First-principles data

Formula & System & Functional & Remark & Result \\
\hline
pristine α-Al2O3(0001) & surface Al atom (bonded to 3 O, and to Cl of the adsorbate; 0.5 Å above the adsorbate-free surface's top heavy atom) beside reacted WOCl4 (split into Cl2OW (on Al and O) and 2 × Cl (on Al)), 0.73 nm⁻² coverage & r²SCAN ΔSCF on r²SCAN+rVV10 geometries & its lab check passed, but had no case like this; its calibration, in a metal, may not carry over; other products may be lower & Al 2p3/2 core-level binding energy (CLBE, from the surface's pre-adsorption vacuum level, aligned to one measured peak) 78.03 eV \\
AlN(0001) with NH2 (θ = 3/4) and NH3 (θ = 1/4) coadsorbed on separate top-layer Al atoms & surface Al atom (bonded to 3 N, and to O of the adsorbate; 1.9 Å below the adsorbate-free surface's top heavy atom) beside reacted CO2 (turned into CH2NO2 (with NH2 from the slab, on Al)), 1.00 nm⁻² coverage & r²SCAN ΔSCF on r²SCAN+rVV10 geometries & its lab check passed, but had no case like this; the slab has an unscreened polarization field; the slab's own field lowers the top's lines by roughly 0.55 eV against the substrate's; its calibration, in a metal, may not carry over; other products may be lower & Al 2p3/2 core-level binding energy (CLBE, from the surface's pre-adsorption vacuum level, aligned to one measured peak) 77.63 eV \\
bare Al(111) surface & surface Al atom (bonded to 5 Al, and to O and N of the adsorbate; 0.4 Å above the adsorbate-free surface's top heavy atom) beside intact adsorbed N2O, 0.91 nm⁻² coverage & r²SCAN ΔSCF on r²SCAN+rVV10 geometries & its lab check passed, but had no case like this; at best metastable, as a reacted form is lower & BE(Al 2p3/2) relative to the Fermi edge with single-line experimental calibration 73.16 eV; Al 2p3/2 CLS relative to the substrate component 0.51 eV; Al 2p3/2 core-level shift excluding final-state screening, relative to the same line of the substrate 0.33 eV; final-state component of the Al 2p3/2 CLS (referenced to the substrate line) 0.18 eV \\